Formula	System	Functional	Remark	Result
amorphous indium-zinc oxide (1:5 In:Zn)	O atom (bonded to 1 In and 3 Zn; 3.22 Å from the defect) at an O vacancy holding one H (charge +1; as H on metal; the missing O was bonded to 4 Zn; nearest metals Zn at 1.9 Å, Zn at 2.0 Å, Zn at 2.1 Å, Zn at 3.1 Å and Zn at 3.1 Å)	LAK on r²SCAN geometries	such values missed their lab check; a learned potential made the glass	electric quadrupole coupling constant C_Q of the O-17 nucleus -1.55 MHz
amorphous indium-zinc oxide (5:1 In:Zn)	O atom (bonded to 3 In and 1 Zn at 2.03 to 2.24 Å), defect-free, quenched sample 7	r²SCAN with semicore states	such values missed their lab check; a learned potential made the glass	electric quadrupole coupling constant C_Q of the O-17 nucleus 2.78 MHz
amorphous In-Ga-Zn oxide (In:Ga:Zn = 1:4:1)	O atom (bonded to 1 In, 2 Ga and 1 Zn at 1.88 to 2.27 Å), defect-free, quenched sample 8	r²SCAN with semicore states	such values missed their lab check; a learned potential made the glass	electric quadrupole coupling constant C_Q of the O-17 nucleus 1.75 MHz
amorphous indium-gallium oxide (2:1 In:Ga)	O atom (neighbours In at 2.05 Å (which has 5 O), In at 2.06 Å (5 O), In at 2.16 Å (6 O); 2.6 Å from the defect) at an O vacancy (charge +2; the missing O was bonded to 4 In; nearest metals In at 2.3 Å, In at 2.4 Å, In at 2.5 Å, In at 2.8 Å and In at 3.0 Å)	LAK on r²SCAN geometries	such values missed their lab check; a learned potential made the glass	electric quadrupole coupling constant C_Q of the O-17 nucleus 4.01 MHz; η (EFG) 0.79
amorphous-phase InGaZnO$_4$	O atom (bonded to 2 In and 1 Ga; 3.26 Å from the defect) at an O vacancy holding one H (charge -1; as H on metal; the missing O was bonded to 1 In, 1 Ga and 1 Zn; nearest metals Ga at 1.7 Å, Zn at 1.7 Å, In at 2.4 Å, Ga at 2.6 Å and In at 2.9 Å)	LAK on r²SCAN geometries	such values missed their lab check; a learned potential made the glass; it may ionize in a larger cell; metals trap two of the electrons, and in HSE06 such forms are almost never as stable as charge +1	electric quadrupole coupling constant C_Q of the O-17 nucleus 5.04 MHz
amorphous phase of In-Ga-Zn-O with 2:1:3 cation stoichiometry	O atom (neighbours Zn at 1.88 Å (which has 4 O), Zn at 1.91 Å (4 O), Zn at 1.93 Å (4 O); 2.98 Å from the defect) at an O vacancy (charge 0; the missing O was bonded to 2 In, 1 Ga and 1 Zn; nearest metals In at 2.3 Å, In at 2.4 Å, Zn at 2.5 Å, Ga at 3.0 Å and Zn at 3.2 Å)	LAK on r²SCAN geometries	such values missed their lab check; a learned potential made the glass	electric quadrupole coupling constant C_Q of the O-17 nucleus 5.28 MHz; η (EFG) 0.27
amorphous indium-gallium oxide (3:1 In:Ga)	O atom (bonded to 4 In; 3.80 Å from the defect) at interstitial H (charge +1; as a hydroxyl; nearest metals In at 2.4 Å, In at 2.6 Å, In at 2.6 Å, In at 2.8 Å and In at 2.9 Å)	HSE06 on r²SCAN geometries	such values missed their lab check; a learned potential made the glass	electric quadrupole coupling constant C_Q of the O-17 nucleus 1.76 MHz
amorphous phase of In-Ga-Zn-O with 5:1:6 cation stoichiometry	O atom (bonded to 2 In and 1 Zn; 3.21 Å from the defect) at an O vacancy (charge 0; the missing O was bonded to 4 Zn; nearest metals Zn at 1.5 Å, Zn at 1.6 Å, Zn at 1.7 Å, Zn at 2.9 Å and Zn at 3.2 Å)	LAK on r²SCAN geometries	such values missed their lab check; a learned potential made the glass	electric quadrupole coupling constant C_Q of the O-17 nucleus 4.03 MHz
amorphous indium-gallium oxide (1:5 In:Ga)	O atom (bonded to 3 Ga; to 2 Ga without the defect; 3.30 Å from the defect) at interstitial H (charge -1; as a hydroxyl; nearest metals Ga at 2.3 Å, Ga at 2.5 Å, Ga at 2.6 Å, Ga at 2.7 Å and Ga at 2.9 Å)	LAK on r²SCAN geometries	such values missed their lab check; a learned potential made the glass; metals trap two of the electrons, and in HSE06 such forms are almost never as stable as charge +1; includes a lasting rearrangement of the glass	electric quadrupole coupling constant C_Q of the O-17 nucleus 4.27 MHz
amorphous phase of In-Ga-Zn-O with 1:3:2 cation stoichiometry	O atom (bonded to 2 Ga and 1 Zn; 3.83 Å from the defect) at an O vacancy (charge 0; the missing O was bonded to 2 Ga and 1 Zn; nearest metals Ga at 1.5 Å, Ga at 1.6 Å, Zn at 1.9 Å, Ga at 3.5 Å and Zn at 3.5 Å)	r2SCAN	such values missed their lab check; a learned potential made the glass	electric quadrupole coupling constant C_Q of the O-17 nucleus -3.48 MHz; η (EFG) 0.84
amorphous-phase In$_2$O$_3$	O atom (bonded to 3 In; 2.86 Å from the defect) at an O vacancy holding one H (charge -1; as H on metal; the missing O was bonded to 3 In; nearest metals In at 1.7 Å, In at 1.9 Å, In at 2.2 Å, In at 3.3 Å and In at 3.7 Å)	LAK on r²SCAN geometries	such values missed their lab check; a learned potential made the glass; the structure isn't a minimum in HSE06; it may ionize in a larger cell; metals trap two of the electrons, and in HSE06 such forms are almost never as stable as charge +1	electric quadrupole coupling constant C_Q of the O-17 nucleus 5.22 MHz
amorphous indium-zinc oxide (1:1 In:Zn)	O atom (of a hydroxyl; neighbours In at 2.16 Å (which has 6 O), In at 2.22 Å (5 O); H at 0.978 Å; 0.98 Å from the defect) at interstitial H (charge -1; as a hydroxyl; nearest metals Zn at 2.5 Å, In at 2.6 Å, In at 2.8 Å, Zn at 2.8 Å and In at 3.5 Å)	r2SCAN	such values missed their lab check; a learned potential made the glass; it may ionize in a larger cell; metals trap two of the electrons, and in HSE06 such forms are almost never as stable as charge +1; includes a lasting rearrangement of the glass	electric quadrupole coupling constant C_Q of the O-17 nucleus -5.59 MHz; η (EFG) 0.85
amorphous phase of In-Ga-Zn-O with 1:3:6 cation stoichiometry	O atom (bonded to 4 Zn; 3.52 Å from the defect) at an O vacancy holding one H (charge -1; as H on metal; the missing O was bonded to 3 In and 1 Zn; nearest metals In at 2.1 Å, Zn at 2.3 Å, In at 2.4 Å, In at 2.4 Å and In at 3.1 Å)	LAK on r²SCAN geometries	such values missed their lab check; a learned potential made the glass; it may ionize in a larger cell; metals trap two of the electrons, and in HSE06 such forms are almost never as stable as charge +1; the sign means little, as η is near 1	electric quadrupole coupling constant C_Q of the O-17 nucleus -1.98 MHz
amorphous phase of In-Ga-Zn-O with 2:1:2 cation stoichiometry	O atom (bonded to 3 In and 1 Ga; 2.68 Å from the defect) at an O vacancy (charge 0; the missing O was bonded to 2 In and 2 Ga; nearest metals In at 1.9 Å, Ga at 2.1 Å, Ga at 2.2 Å, In at 2.4 Å and Zn at 2.9 Å)	r2SCAN	such values missed their lab check; a learned potential made the glass; it may ionize in a larger cell	electric quadrupole coupling constant C_Q of the O-17 nucleus 1.93 MHz; η (EFG) 0.42
amorphous phase of In-Ga-Zn-O with 2:3:1 cation stoichiometry	O atom (bonded to 3 In and 1 Ga; 3.30 Å from the defect) at an O vacancy with one H 4.2 Å away (charge -1; as H on metal; the missing O was bonded to 2 In and 2 Ga; the metals nearest to the vacant site are In at 1.6 Å, Zn at 1.8 Å, Ga at 1.9 Å, Ga at 3.1 Å and Ga at 3.6 Å)	r2SCAN	such values missed their lab check; a learned potential made the glass; it may ionize in a larger cell; metals trap two of the electrons, and in HSE06 such forms are almost never as stable as charge +1	electric quadrupole coupling constant C_Q of the O-17 nucleus -1.80 MHz; η (EFG) 0.80
amorphous In-Zn oxide (In:Zn = 1:2)	O atom (bonded to 2 In and 2 Zn; 2.42 Å from the defect) at an O vacancy holding one H (charge -1; as H on metal; the missing O was bonded to 4 Zn; nearest metals Zn at 1.7 Å, Zn at 1.7 Å, Zn at 1.9 Å, Zn at 2.3 Å and Zn at 3.2 Å)	r2SCAN	such values missed their lab check; a learned potential made the glass; it may ionize in a larger cell; metals trap two of the electrons, and in HSE06 such forms are almost never as stable as charge +1	electric quadrupole coupling constant C_Q of the O-17 nucleus 2.47 MHz; η (EFG) 0.72
amorphous gallium-zinc oxide (2:1 Ga:Zn)	O atom (bonded to 2 Ga and 2 Zn; 2.84 Å from the defect) at interstitial H (charge -1; as a hydroxyl; nearest metals Zn at 2.3 Å, Ga at 2.4 Å, Ga at 2.5 Å, Ga at 2.7 Å and Ga at 2.8 Å)	HSE06 on r²SCAN geometries	such values missed their lab check; a learned potential made the glass; metals trap two of the electrons; includes a lasting rearrangement of the glass	electric quadrupole coupling constant C_Q of the O-17 nucleus 2.53 MHz
amorphous phase of In-Ga-Zn-O with 1:1:2 cation stoichiometry	O atom (bonded to 2 Ga and 1 Zn at 1.84 to 2.01 Å), defect-free, quenched sample 7	LAK on r²SCAN geometries	such values missed their lab check; a learned potential made the glass	electric quadrupole coupling constant C_Q of the O-17 nucleus 4.99 MHz
amorphous phase of In-Ga-Zn-O with 1:2:1 cation stoichiometry	O atom (of a hydroxyl; neighbours Ga at 1.87 Å (which has 4 O), Zn at 2.10 Å (5 O); H at 0.985 Å; 0.98 Å from the defect) at interstitial H (charge +1; as a hydroxyl; nearest metals Ga at 2.4 Å, Ga at 2.8 Å, Ga at 2.8 Å, Zn at 2.8 Å and Ga at 2.9 Å)	LAK on r²SCAN geometries	such values missed their lab check; a learned potential made the glass; includes a lasting rearrangement of the glass; the sign means little, as η is near 1	electric quadrupole coupling constant C_Q of the O-17 nucleus 5.28 MHz; η (EFG) 0.94
amorphous indium-zinc oxide (2:1 In:Zn)	O atom (bonded to 4 In; to 3 In without the defect; 3.67 Å from the defect) at an O vacancy holding one H (charge -1; as H on metal; the missing O was bonded to 2 In and 2 Zn; nearest metals Zn at 2.1 Å, Zn at 2.2 Å, In at 2.5 Å, In at 2.5 Å and In at 3.2 Å)	r2SCAN	such values missed their lab check; a learned potential made the glass; the structure isn't a minimum in HSE06; it may ionize in a larger cell; metals trap two of the electrons, and in HSE06 such forms are almost never as stable as charge +1; includes a lasting rearrangement of the glass	electric quadrupole coupling constant C_Q of the O-17 nucleus 2.83 MHz; η (EFG) 0.82
amorphous gallium-zinc oxide (1:5 Ga:Zn)	O atom (bonded to 4 Zn; 2.90 Å from the defect) at interstitial H (charge -1; as a hydroxyl; nearest metals Ga at 2.4 Å, Zn at 2.4 Å, Zn at 2.8 Å, Zn at 3.0 Å and Zn at 3.1 Å)	r2SCAN	such values missed their lab check; a learned potential made the glass; metals trap two of the electrons, and in HSE06 such forms are almost never as stable as charge +1; includes a lasting rearrangement of the glass	electric quadrupole coupling constant C_Q of the O-17 nucleus 2.59 MHz; η (EFG) 0.70
amorphous Ga-Zn oxide (Ga:Zn = 1:1)	O atom (bonded to 2 Ga and 1 Zn; 3.96 Å from the defect) at interstitial H (charge +1; as a hydroxyl; nearest metals Zn at 2.4 Å, Ga at 2.4 Å, Zn at 2.4 Å, Ga at 2.6 Å and Zn at 3.0 Å)	HSE06 on r²SCAN geometries	such values missed their lab check; a learned potential made the glass	electric quadrupole coupling constant C_Q of the O-17 nucleus 4.85 MHz
amorphous phase of In-Ga-Zn-O with 1:1:4 cation stoichiometry	O atom (of a hydroxyl; neighbours Zn at 2.05 Å (which has 4 O), Zn at 2.12 Å (5 O), Zn at 2.13 Å (5 O); H at 0.965 Å; 0.97 Å from the defect) at interstitial H (charge -1; as a hydroxyl; nearest metals Zn at 2.5 Å, Zn at 2.5 Å, In at 2.7 Å, Zn at 2.7 Å and Zn at 2.8 Å)	LAK on r²SCAN geometries	such values missed their lab check; a learned potential made the glass; metals trap two of the electrons, and in HSE06 such forms are almost never as stable as charge +1; includes a lasting rearrangement of the glass	electric quadrupole coupling constant C_Q of the O-17 nucleus -7.65 MHz; η (EFG) 0.31
amorphous In-Zn oxide (In:Zn = 1:3)	O atom (bonded to 2 In and 1 Zn; 2.90 Å from the defect) at an O vacancy holding one H (charge +1; as H on metal; the missing O was bonded to 4 Zn; nearest metals Zn at 1.9 Å, Zn at 2.0 Å, Zn at 2.1 Å, Zn at 2.7 Å and Zn at 3.4 Å)	r2SCAN	such values missed their lab check; a learned potential made the glass	electric quadrupole coupling constant C_Q of the O-17 nucleus 4.22 MHz; η (EFG) 0.43
amorphous phase of In-Ga-Zn-O with 3:2:1 cation stoichiometry	O atom (bonded to 2 In and 1 Ga; 2.56 Å from the defect) at an O vacancy (charge +2; the missing O was bonded to 1 In, 2 Ga and 1 Zn; nearest metals Zn at 2.4 Å, Ga at 2.5 Å, In at 2.8 Å, Ga at 2.9 Å and Ga at 3.5 Å)	HSE06 on r²SCAN geometries	such values missed their lab check; a learned potential made the glass	electric quadrupole coupling constant C_Q of the O-17 nucleus 5.87 MHz
amorphous In-Ga oxide (In:Ga = 1:1)	O atom (bonded to 1 In and 2 Ga at 1.87 to 2.17 Å), defect-free, quenched sample 7	r²SCAN with semicore states	such values missed their lab check; a learned potential made the glass	electric quadrupole coupling constant C_Q of the O-17 nucleus -3.93 MHz
amorphous phase of In-Ga-Zn-O with 5:1:3 cation stoichiometry	O atom (bonded to 1 In and 2 Ga; 3.64 Å from the defect) at an O vacancy with one H 2.5 Å away (charge -1; as H on metal; the missing O was bonded to 2 In, 1 Ga and 1 Zn; the metals nearest to the vacant site are In at 1.8 Å, In at 1.9 Å, In at 2.7 Å, In at 3.3 Å and Ga at 3.6 Å)	HSE06 on r²SCAN geometries	such values missed their lab check; a learned potential made the glass; it may ionize in a larger cell; metals trap two of the electrons, and in HSE06 such forms are almost never as stable as charge +1	electric quadrupole coupling constant C_Q of the O-17 nucleus 3.85 MHz
amorphous indium-gallium oxide (1:2 In:Ga)	O atom (bonded to 4 In; 2.63 Å from the defect) at interstitial H (charge -1; as a hydroxyl; nearest metals Ga at 2.5 Å, Ga at 2.6 Å, In at 2.7 Å, In at 3.2 Å and Ga at 3.2 Å)	HSE06 on r²SCAN geometries	such values missed their lab check; a learned potential made the glass; metals trap two of the electrons, and in HSE06 such forms are almost never as stable as charge +1	electric quadrupole coupling constant C_Q of the O-17 nucleus -3.25 MHz
amorphous Ga-Zn oxide (Ga:Zn = 5:1)	O atom (bonded to 2 Ga and 1 Zn; 3.68 Å from the defect) at interstitial H (charge -1; as a hydroxyl; nearest metals Zn at 2.5 Å, Ga at 2.5 Å, Ga at 2.5 Å, Ga at 2.6 Å and Ga at 2.8 Å)	LAK on r²SCAN geometries	such values missed their lab check; a learned potential made the glass; metals trap two of the electrons; includes a lasting rearrangement of the glass	electric quadrupole coupling constant C_Q of the O-17 nucleus 6.01 MHz
amorphous phase of In-Ga-Zn-O with 4:1:1 cation stoichiometry	O atom (bonded to 3 In and 1 Ga at 1.87 to 2.54 Å), defect-free, quenched sample 7	LAK on r²SCAN geometries	such values missed their lab check; a learned potential made the glass	electric quadrupole coupling constant C_Q of the O-17 nucleus -2.52 MHz
amorphous Ga-Zn oxide (Ga:Zn = 1:2)	O atom (bonded to 2 Ga and 2 Zn; 2.74 Å from the defect) at an O vacancy holding two H (charge +2; as one H on metal and a hydroxyl; the missing O was bonded to 2 Ga and 1 Zn; nearest metals Ga at 1.9 Å, Ga at 1.9 Å, Ga at 2.9 Å, Zn at 3.0 Å and Zn at 3.3 Å)	LAK on r²SCAN geometries	such values missed their lab check; a learned potential made the glass	electric quadrupole coupling constant C_Q of the O-17 nucleus 2.02 MHz